Simulation summary

When intermetallic NbAl₁₂ (space group No. 204) is calculated with MACE-MPA-0 (machine-learned potential), the mean atomic volume is 16.9 Å3/atom.